DFT results

compound, system, theory, remark, log10 of the forward rate constant from the adsorbed state (s⁻¹) at 250 °C
"OH/H-terminated Si(100)-(2×1) (one of each per dimer, all OH on the same side of the dimer row)", "reaction Si-H* + aniline → Si-NHPh* + H2, supercell area 1.18 nm², p_gas = 10 Pa", transition-state theory on HSE06-D3(BJ)//r2SCAN+rVV10, r2SCAN+rVV10 missed its lab check on sticking probabilities; with estimated vibrations, -4.3